Computed values

Na₂MgMn₂P₂H₂ in I4/mmm, #139 | r²SCANh | electronic band gap (r2SCANh hybrid meta-GGA): 1.34 eV | E_g,dir − E_g (r2SCANh): 0.74 eV
ScAsS in Pnma, #62 | the RPA on the rivals' mixture (on r²SCAN's orbitals) | ΔE_RPA relative to the competing phase mixture: 42 meV atom⁻¹